Simulation summary

Q: What does HSE06 give for the thallium gallium oxide TlGaO2 (No. 155)?
A: The net magnetic moment μ is 0.0 Bohr magnetons per atom.

Q: What does r2SCAN give for the lead iron oxide Pb2Fe3O8 (No. 12)?
A: The theoretical band-gap energy is 0.0 eV.